Computed values

r²SCAN predicts that a Sb_Se center in a sheet of HgTeSe2 (1 in 24) (remark: doubtful) has an electron affinity of 5.47 eV.

r²SCAN gives a (10-10) slab of cesium magnesium iodide (CsMgI3) [P6_3/mmc, #194] (7.0 Å film) an electron affinity of 1.38 eV.

r²SCAN predicts that an orthorhombic yttrium nickelate(001) slab (5.1 Å film) has an electron affinity of 5.60 eV.

rev-vdW-DF2 predicts that a 2D form of ordered SnS0.5Se1.5 [Pmn2_1, #31] (2 layers) (remark: doubtful) has an electron affinity of 5.49 eV.

GGA-PBEsol predicts that an ordered CuIn0.5Al0.5SSe(100) slab [C2, #5] (13.8 Å film) has an electron affinity of 3.95 eV.

HSE03 gives an ordered Mg0.2Cd0.8Se0.4Te0.6(11-20) slab [R3m, #160] (8.9 Å film) an electron affinity of 3.84 eV.

DFT-LDA predicts that a sheet of MnGeCl4 [C2/m] (1 layer) has an electron affinity of 4.78 eV.

HISS+SOC gives a Rb2TeO2F4(101) slab [I4/m, #87] (20.4 Å film) an electron affinity of 1.96 eV.